Crystal & System & Functional & Remark & ZPE-uncorrected reaction energy (electronic energies only) [eV] & Free energy change of the reaction at 200 °C, 1 bar of each gas [eV] & Free energy change of the reaction at 300 °C, 1 bar of each gas [eV] & Free energy change of the reaction at 400 °C, 1 bar of each gas [eV] \\
\hline
reaction Co(iPr-amd)2(g) + 6 HCHO(g) → Co(s) + 6 C2H2(g) + 4 HCN(g) + 6 CO(g) + 15 H2(g) & iPr-amd: N,N'-diisopropylacetamidinate & RPBE//rev-vdW-DF2 & this method missed its lab check, putting depositions too far uphill & 23.68 & 3.60 & 0.22 & -3.19 \\
W(C6H6)2(gas) + 3 H2(gas) → W(solid) + C6H6(gas) + 3 C2H4(gas) & - & RPBE//rev-vdW-DF2 & this method missed its lab check, putting depositions too far uphill & -2.60 & -2.81 & -2.94 & -3.06 \\